Calculated properties

SiO₂ on strained Si₀.₇₅Ge₀.₂₅(001), lattice-matched in-plane to Si, Si dangling bond (backed by two Si and one Ge, a model of the Pb1 centre) near the interface, located in Si₀.₇₅Ge₀.₂₅, interface 1 at a distance of 1.0 Å by r²SCAN (remark: one site in one model; the same calculation in HSE06 failed its lab check on Si and SiC) => transition level above valence band of Si0.75Ge0.25 (0/-1) 0.56 eV